Formula	Space group	Case	measured	Method	Result
CdO11V4	Cmcm	-	-	r2SCAN	density 3.62 g/cc; ΔE vs. competing phases 17 meV per atom; E_coh 5.55 eV/atom
MgCd	P-6m2	no spin	-	r2SCAN	density 5.31 g/cc; E_coh 1.45 eV/atom; electronic density of states at the Fermi level N(EF) 0.297 per eV per atom
GaO (gallium(II) oxide)	P4_2/m	-	-	r2SCAN	density 4.29 g/cc; ΔE vs. competing phases 39 meV per atom; E_coh 4.57 eV/atom
B2O6PbSr	R-3	-	-	r2SCAN	density 5.41 g/cc; ΔE vs. competing phases -12 meV per atom; E_coh 5.71 eV/atom
ClCuN2O8Si4	P2_1/m	-	-	r2SCAN+rVV10	density 2.51 g/cc; ΔE vs. competing phases 74 meV per atom; E_coh 5.87 eV/atom
Cu2Pb2S2Se3Sn2	C2/m	-	-	r2SCAN	density 6.56 g/cc; E_coh 3.44 eV/atom
zinc-blende indium monoarsenide	-	-	density = 5.67 g/cm³ (cubic, 298 K)	rev-vdW-DF2	density 5.43 g/cc; ΔE vs. competing phases -169 meV per atom
Ca2GeLaN	P4/mbm	-	-	r2SCAN	density 4.41 g/cc; ΔE vs. competing phases -37 meV per atom; E_coh 4.44 eV/atom; electronic density of states at the Fermi level N(EF) 0.02 per eV per atom